- ScAlN₂ (R3̄m), biaxially strained by +0.8% in the (0001) plane: PBEsol (remark: without LO-TO splitting) highest-frequency Γ mode without LO–TO splitting 670 cm-1
- γ-TiAl: PET-OMat-S (machine-learned potential) (remark: without LO-TO splitting) highest-frequency Γ mode without LO–TO splitting 290 cm-1
- ZrWTi₂Ge₄ (I4̄m2): PBEsol (remark: without LO-TO splitting) highest-frequency Γ mode without LO–TO splitting 309 cm-1
- In2PSb (R-3m): PBEsol (remark: without LO-TO splitting) highest-frequency Γ mode without LO–TO splitting 184 cm-1
- beta-brass (CuZn) (Pm3̄m): SevenNet-0 (machine-learned potential) (remark: without LO-TO splitting) highest-frequency Γ mode without LO–TO splitting 180 cm-1
- hcp Ag (P6₃/mmc), P = 3 GPa: PET-OMat-S (machine-learned potential) (remark: without LO-TO splitting) highest-frequency Γ mode without LO–TO splitting 173 cm-1
- RuPdSi2 (P4/mmm): PET-OMat-S (machine-learned potential) (remark: without LO-TO splitting) highest-frequency Γ mode without LO–TO splitting 376 cm-1
- Heusler YPd₂In: PBEsol (remark: without LO-TO splitting) highest-frequency Γ mode without LO–TO splitting 175 cm-1